Calculated properties

formula, space group, case, theory, remark, γ_surf [J/m2]
LuScAl2O6(010) surface, Pmc21, -, DFT-r2SCAN, -, 1.84
MgBeAl4Si2N8(110) surface, P1, -, DFT-r2SCAN, may be polar, 2.27
Mn6InSb(0001) surface, P-6m2, -, DFT-r2SCAN, -, 0.98
Zr2Ti6CrMn6Fe9(12-32) surface, R-3m, -, DFT-r2SCAN, -, 2.37
Nb2Mn3Si, P63/mmc, (10-13) surface, DFT-r2SCAN, -, 2.52
Cu3In2Ga3P2S6(101) surface, I-42m, -, r2SCAN+rVV10, -, 0.71
V2Fe4BeSi(113) surface, P4/mmm, ISPIN = 1, DFT-r2SCAN, -, 3.63
MnFe6In4TiO18(010) surface, P21212, -, r2SCAN+U, may be polar, 1.02
Ti4Cr2InGe(111) surface, P-4m2, -, DFT-r2SCAN, -, 1.82
HfN, P63/mmc, (10-11) surface, DFT-r2SCAN, -, 2.18
TiW2Co, Fm-3m, (221) surface, DFT-PBEsol, -, 2.75
LaGaAl, P-6m2, (10-11) surface, DFT-r2SCAN, -, 1.03
CsPN2, C2/c, (110) surface, DFT-r2SCAN, -, 0.26
Fe3Co2Be, P4/mmm, (110) surface, DFT-r2SCAN, -, 2.54
MnNi2(102) surface, I4/mmm, -, DFT-r2SCAN, -, 2.18
Ti2InN MAX phase(0001) surface, -, -, DFT-r2SCAN, -, 1.82
full-Heusler Fe2TiSi(111) surface, -, ISPIN = 1, DFT-r2SCAN, may be polar, 3.51
LiBeBi(10-12) surface, P63mc, -, r2SCAN+rVV10, -, 0.76
LiAl(SeO4)2(10-1) surface, C2/m, -, DFT-r2SCAN, -, 0.43
hexagonal Li3P(0001) surface, -, -, DFT-r2SCAN, -, 0.52
VSi6C6HS2(0001) surface, P3m1, -, DFT-r2SCAN, -, 0.14
CrAs(10-12) surface, P63/mmc, -, DFT-r2SCAN, -, 1.21
Cu2NiCl6, C2/m, (10-2) surface, r2SCAN+U, -, 0.10
CuZn(110) surface, P213, -, DFT-r2SCAN, -, 1.38
MnCo8, I4/mmm, (301) surface, DFT-r2SCAN, -, 2.38
NaCr3Se5(113) surface, Cmcm, -, DFT-r2SCAN, -, 0.51
WRe3C2, P3m1, (10-11) surface, DFT-r2SCAN, -, 3.62
InSe, R-3, (14-50) surface, r2SCAN+rVV10, may be polar, 0.44
rhombohedral Al4C3(0001) surface, R-3m, -, DFT-r2SCAN, -, 1.22
CuAlSeS(110) surface, Pna21, -, DFT-r2SCAN, may be polar, 0.57
Ba6Bi2O11(1-22) surface, P1, -, DFT-r2SCAN, may be polar, 0.85
MnRhB(210) surface, Pnma, -, DFT-r2SCAN, -, 1.99